DFT results

crystal, space group, system, functional, remark, result
wurtzite-structure AlN with 83.3% of its cation sites occupied by Ga, -, "stress-free, Ga40Al8N48 SQS supercell, one configuration", r2SCAN, the same calculation in r2SCAN+rVV10 missed its lab check, kt2 (electromechanical coupling) 1.8 %
a-SiO2 (4.1 OH/nm²), -, "reaction O-H* + Ru(EtCp)2 → O-Ru(EtCp)* + EtCpH (Ru(EtCp)2 = bis(ethylcyclopentadienyl)ruthenium) at a full inhibitor layer of 2,2,6,6-tetramethyl-3,5-heptanedione (enol) (bound by Hthd + OH* → C11H19O2* + H2O; 1.4 per nm²), simulation cell cross-section 1.45 nm²", r²SCAN+rVV10, one patch of a glass that a learned potential made; the reference layer relaxed to a lower form; the slab has a lower form, "reacting H–C bond distance at the saddle point 1.17 angstrom; reacting Ru–O bond distance at the saddle point 2.82 angstrom; reacting O–H bond distance at the saddle point 1.63 angstrom; shortest reacting Ru–C distance at the TS (of 5) 2.17 angstrom; transition-state Ru···C separation, maximum of 5 reacting pairs 2.40 angstrom"
the reaction CH3CH2C(O)CHCCHCH* → CH3CH2C(O)CHCCHC* + H* on Ir(211), -, -, harmonic transition-state theory on RPBE//rev-vdW-DF2, -, "log10 of the rate constant of the forward reaction in s⁻¹ at 200 °C 4.4; log10 of the rate constant of the forward reaction in s⁻¹ at 300 °C 6.0; log10 of the rate constant of the forward reaction in s⁻¹ at 400 °C 7.1; log10(k_rev/s⁻¹) at 300 °C, per site at unit coverages 2.7"
α-Al2O3, R-3c, "pair made of interstitial H and a F atom occupying an O lattice site, charge 0, C1 symmetry, local vibrational mode: the 3rd highest of 3", r2SCAN, -, harmonic vibrational frequency 1037 1/cm; harmonic frequency calculated in the 80-atom host supercell with one k-point 1040 1/cm; harmonic LVM frequency (one oxygen close to the defect as ¹⁸O instead of ¹⁶O) 1033 1/cm
gaseous Sn(NMe2)(OH)3, -, -, PBE0-D3(BJ), -, d_Sn-N (central atom-ligand bond) 1.993 angstrom; d_Sn-O (central atom-ligand bond) 1.957 angstrom; IAO charge on the central Sn 1.78 e; net Bader charge on the Sn center 2.39 e
amorphous InGaZnO4 generated with a cooling rate of 270 K/ps, -, "O atom (bonded to 3 Ga; 3.54 Å from the defect) at an O vacancy holding two H (charge +2; as one H on metal and a hydroxyl; the missing O was bonded to 2 Ga and 1 Zn; nearest metals Ga at 1.8 Å, Zn at 1.9 Å, Ga at 2.4 Å, In at 2.8 Å and Zn at 3.6 Å)", r2SCAN, "not checked against measurements; a learned potential made the glass; includes a lasting rearrangement of the glass; without the cell's charged background, about 0.2 eV higher per unit of positive charge; with the core hole its sign may differ", "initial-state chemical shift of the O 1s binding energy from its mean in the defect-free film 0.73 eV; initial-state contribution to the O 1s binding energy shift, referenced to the same atom with no defect present 0.34 eV"
a stack of pseudomorphic Si on Si0.75Ge0.25(001), -, interface 2, r2SCAN, the same calculation in HSE06 missed its lab check, valence band offset (VBM of Si0.75Ge0.25 less that of Si) 0.14 eV
hexagonal GaN, -, "Ge atom occupying a N lattice site, M_tot = 0 μ_B at q = +5, M_tot = 1 μ_B at q = +4, metastable state at q = +4", HSE06, "it has rearranged away from the named sites; the same atoms are lower as another defect; one charge is never the lowest (negative U); an unsure charge correction; such barriers missed their lab check, and real ones can be far lower", "classical activation energy for hole capture at charge +4, from the CC diagram 0.04 eV"
BN, F-43m, "N on B's site, charge 0, atom: N with 3 N at 1.44 Å, part of the defect", HSE06 ΔSCF on r²SCAN geometries, such values missed their lab check, ΔE_B(N 1s) relative to the perfect crystal 2.51 eV
the aqueous reaction H4F2O3Si3 (SMILES F[Si]1(F)O[SiH2]O[SiH2]O1) + H3PO4 → SiF2(OP(O)(OH)2)(OSiH2OSiH2OH), -, "undissociated molecules at 1 mol/L in pure water, no explicit solvent", DLPNO-CCSD(T)/CBS//B3LYP-D4 plus ωB97M-V/SMD solvation, checked against only a few measurements, ΔG at 25 °C 15.5 kJ mol⁻¹
4H-SiC, P6_3mc, "Ti atom occupying a Si lattice site, 4H polytype, charge -1, spin 1/2, on the quasi-cubic site of Si, about C1 symmetry, nucleus: Si with 4 C at 1.83 to 1.90 Å, 3.08 Å from the atom with the most spin, mean of 2 alike", PBEsol on HSE06 geometries, "not fully relaxed; sensitive to the k-mesh; rough, as it's sensitive to the k-mesh; the isotropic part lacks core polarization", A_iso(²⁹Si) -32.4 MHz; ²⁹Si anisotropic hyperfine parameter b (with A∥ = a + 2b) -0.67 MHz
isolated slab with 6 metal-atom layers built from bulk ferroelectric Pca21 Hf0.5Zr0.5O2 in the (001) orientation, -, "polar along c, alternating Hf/Zr cation planes, 26 Å² surface cell with 1 O per face exchanged for 2 F each, faces named after the polarization direction as cut", PBEsol on r²SCAN+rVV10 geometries, not checked against measurements, parent bulk phase energy with the monoclinic (P21/c) bulk set to zero 55.8 meV per cation
gas-phase reaction Ge(CF3)4 → Ge(CF3)3 + CF3, -, -, a collision-limit estimate on r²SCAN-D4//PBE0-D3(BJ), not checked against measurements, "upper-bound log10 k(p→∞) at 200 °C, with k in s⁻¹ -10.3; upper-bound log10 k(p→∞) at 300 °C, with k in s⁻¹ -4.9; upper-bound log10 k(p→∞) at 400 °C, with k in s⁻¹ -1.1"
"model native oxide of W: a-WO3, 4.1 OH nm⁻²", -, "reaction SiMe2(NMe2)2 → SiMe2(NMe2)* + NMe2* (SiMe2(NMe2)2 = bis(dimethylamino)dimethylsilane), simulation cell cross-section 1.46 nm²", HSE06-D3(BJ)//r²SCAN+rVV10, not checked against measurements; one patch of a glass that a learned potential made, reaction energy from the separated reactants to the adsorbed products -1.28 eV
OH⁺ + Te(OH) + 2e⁻ fragmentation channel of gas-phase Te(OH)2 under electron impact, -, -, B2GP-PLYP-D3(BJ)//ωB97X-D3(BJ), not checked against measurements, 0 K thermochemical limit for the reaction 15.74 eV
chlorine-terminated silicon (100)-(2×1) with singly capped dimer atoms and 5.1 × 10¹⁴ cm⁻² of fluorine in place of chlorine, -, "recoil ejection of SiF from the surface, single 8.482 eV recoil event, entire SiF fragment knocked perpendicularly away from the surface, initially held by 3 Si–Si bonds with its Si atom 1.93 Å lower than the highest atom, lateral cell area 1.18 nm², 0 K", r²SCAN molecular dynamics, -, potential energy gained by the system at time 9 fs 1.00 eV; potential energy gained by the system at time 18.85 fs 2.94 eV; potential energy gained by the system at time 30.7 fs 4.60 eV; potential energy gained by the system at time 45.44 fs 5.29 eV; potential energy gained by the system at time 61.2 fs 5.61 eV; potential energy gained by the system at time 80.99 fs 6.03 eV
pristine copper (111) substrate, -, "O atom (in CO; bonded to C) of reacted W(CO)6 (split into C5O5W (on Cu) and CO (on Cu)), surface coverage 1.14 nm⁻²", RPBE ΔSCF on r²SCAN+rVV10 geometries, "its lab check passed, but had no case like this; other products may be lower", O 1s XPS peak position on a Fermi-referenced binding-energy scale calibrated with one measured line 531.33 eV
O2 as a molecular interstitial in an amorphous oxide with cation composition Ga:Zn = 1:5, -, "at a site beside a void where it rests at charge 0 as a triplet O2 molecule, with O bonded to Zn at 2.29 Å, and O bonded to Zn at 2.44 Å", DD-PBE0, "a learned potential made the glass; not checked against measurements, and a related check on crystals missed; one site in one model; includes a lasting rearrangement of the glass", effective correlation energy U 0.19 eV
perovskite BaTiO3 with 1 Y for Ti and 1 Nb for Ti in 8 formula units, -, "lowest arrangement found, stress-free, space group Cm, pseudocubic axes a ≤ b ≤ c", LDA, not checked against measurements; includes local shifts around the defects, polar displacement parallel to a averaged over titanium sites 0.087 angstrom; average polar shift of Ti in the b direction 0.087 angstrom; average Ti polar off-centering along c 0.167 angstrom
(0001) surface of β-Si3N4 with NH2 and NH coverages of 6.0 and 6.0 nm⁻², -, "Zr atom (in C7H13N2Zr; bonded to 2 N and 5 C, and to N of the surface) of the adsorbed product of the step N-Zr(C5H5)(NMe2)2* + NH3 → N-Zr(C5H5)(NH2)(NMe2)* + HNMe2 (earlier: ZrCp(NMe2)3 binds at N-H and loses NMe2 as HNMe2), surface coverage 0.67 nm⁻²", r²SCAN ΔSCF on r²SCAN+rVV10 geometries, "its lab check passed, but had no case like this; its calibration, in a metal, may not carry over; the product may have lower forms; less sure for a transition metal in a compound", "Zr 3d5/2 BE (vs. E_vac of the adsorbate-free surface, one-point calibration to experiment) 184.60 eV"
gaseous SnH2Br2, -, name: dibromodihydridotin, binary-encounter-Bethe (BEB) theory on Hartree-Fock orbitals with an ωB97M-V threshold, not checked against measurements, total cross section for ionization by electron impact at 12 eV 0.529 Å²; total cross section for ionization by electron impact at 15 eV 2.61 Å²; total cross section for ionization by electron impact at 20 eV 5.99 Å²; total cross section for ionization by electron impact at 30 eV 9.93 Å²; total cross section for ionization by electron impact at 50 eV 12.4 Å²; total cross section for ionization by electron impact at 70 eV 12.4 Å²
InGaZnO4 (R3m) with Hf on 25% of the Ga sites (3.1×10²¹ cm⁻³), -, "crystal with Ga and Zn in separate layers, periodic array of neutral dopants, at the undoped r2SCAN lattice, no spin-orbit coupling", HSE06 on r²SCAN geometries, this method missed its lab check, "calculated electron-induced band gap change in the pristine host (jellium model, equal carrier density) -0.244 eV; blue shift of the absorption edge of the undoped host at the same electron concentration in jellium 1.878 eV; optical effective mass of the undoped host with the same number of electrons added in a jellium background 0.610 mₑ; unscreened plasma frequency of the undoped host with the same number of electrons in a jellium background 2.63 eV"
amorphous SiN:H containing 20 at.% hydrogen (modeled as Si44N62H26), -, "one H2O molecule, at rest in the lowest-energy site of one cell, centered 2.12 Å from the nearest atom of the pristine glass, shortest contact H–N 1.88 Å", r²SCAN+rVV10, "the glass is a bond-switching model; for the intact gas, which may also react with the glass", 7th largest harmonic wavenumber of the guest species with the host immobilized 230 1/cm; 8th largest harmonic wavenumber of the guest species with the host immobilized 190 1/cm; 9th largest harmonic wavenumber of the guest species with the host immobilized 130 1/cm
SiO2 layer on the (110) surface of silicon, -, Si atom (bonded to 4 Si at 2.36 to 2.64 Å; 2.1 Å from the defect's centre; 6.9 Å into the Si from the interface) at a Si vacancy (charge -2; 6.7 Å into the Si from the interface) in a stack, r²SCAN ΔSCF on HSE06 geometries, atoms' shifts narrowly missed their lab check; one small model of the interface; the frozen core made Si's shifts 12% too large in test molecules, XPS binding-energy shift of Si 2p from the same atom's defect-free value -1.01 eV
SiO2-capped Si0.75Ge0.25(110) pseudomorphically strained to silicon, -, added O atom (bonded to 2 Si at 1.61 to 1.62 Å with an angle of 136°; 0.3 Å into the Si0.75Ge0.25 from the interface) at interstitial O (charge 0; 0.3 Å into the Si0.75Ge0.25 from the interface) in a stack, r²SCAN ΔSCF on HSE06 geometries, atoms' shifts narrowly missed their lab check; one small model of the interface; includes this model's interface dipole, O 1s chemical shift from the average binding energy in the bulk-like region of the amorphous SiO2 in the absence of the defect -1.16 eV
BN* → B* + N* on Al/Ni-terminated NiAl(110), -, -, harmonic transition-state theory on r²SCAN+rVV10//rev-vdW-DF2, the same calculation in rev-vdW-DF2 missed its lab check on barriers, "log10 of the rate constant of the forward reaction in s⁻¹ at 200 °C -6.0; log10 of the rate constant of the forward reaction in s⁻¹ at 300 °C -2.7; log10 of the rate constant of the forward reaction in s⁻¹ at 400 °C -0.3; log10(k_rev/s⁻¹) at 300 °C, per site at unit coverages 2.7"
monoclinic HfO2, -, "interstitial Ni, charge -1, spin 1/2, about C1 symmetry, nucleus: Ni with 3 O at 1.94 to 2.14 Å and 5 Hf at 2.56 to 2.71 Å, part of the defect and with the most spin", HSE06, "transition-metal guests' couplings missed their lab check; this charge is never the stable one; much of the isotropic part may be the PAW potential's error; the orbital term is left out, and may be large", ⁶¹Ni isotropic hyperfine coupling constant a_iso -97.2 MHz
amorphous In-Ga-Zn oxide (In:Ga:Zn = 1:1:2), -, "O vacancy holding one H (charge 0; as H on metal; the missing O was bonded to 1 Ga and 2 Zn; nearest metals Ga at 1.8 Å, Zn at 2.1 Å, Zn at 2.7 Å, Zn at 2.8 Å and Zn at 3.7 Å)", LAK on r²SCAN geometries, not checked against measurements; a learned potential made the glass; it may ionize in a larger cell; this form is never the stable one in HSE06, "overall ESR hyperfine broadening from In, Ga and H nuclei (standard deviation σ) 16.0 mT; standard deviation of the full EPR spectrum due to In, Ga and H hyperfine splittings excluding the largest-contributing nucleus 12.9 mT; spin-density participation ratio normalised to a cell of about 160 atoms 0.057"
"Cu2O(100) surface bearing 5.6 bridging OH groups per nm², representing the native oxide of copper", -, "reaction O-[C6H11]* + Hf(NMe2)4 → O-Hf(NMe2)3* + [C6H11]NMe2 (Hf(NMe2)4 = tetrakis(dimethylamido)hafnium) at a full inhibitor layer of 3-hexyne (bound by hexyne + H* → C6H11*; 2.8 per nm²), supercell area 1.43 nm², p_gas = 10 Pa", transition-state theory on rev-vdW-DF2//r²SCAN+rVV10, "not checked against measurements; a higher saddle may lie on the way; from a constrained structure, not a true saddle; with estimated vibrations", log10 of the forward rate constant from the adsorbed state (s⁻¹) at 250 °C -23.7
the reaction MoBr2* + H* → MoBr* + HBr* on Mo(111), -, -, RPBE//rev-vdW-DF2, this method puts whole depositions too far uphill, reaction energy with each species adsorbed separately 2.27 eV
wurtzite Al0.67Sc0.33N (0001) film sandwiched between short-circuited NbO2-terminated SrNbO3(001) electrodes, -, "8 cation planes thick, ordered alloy with zigzag chains of the rarer cation, cubic perovskite SrNbO3 strained to fit the film, abrupt single-domain model, polarity named as it started, planes counted from the interface that the polarization points away from", r²SCAN+rVV10, "not checked against measurements; the film didn't stay uniform, so its phase and any polarization are only the starting ones", Fermi-level density of states of cation layer 7 0.0050 per eV per cation; Fermi-level density of states of cation layer 8 0.037 per eV per cation
wurtzite-structure GaN with 8.33% of its cation sites occupied by Y, -, "(0001) film, biaxial strain ε = -1%, one Ga44Y4N48 quasirandom cell, lowest-lying unconstrained +P to −P path found, 48 f.u.", HSE06 on r²SCAN+rVV10 geometries, not checked against measurements, polarization switching barrier 95.7 meV per formula unit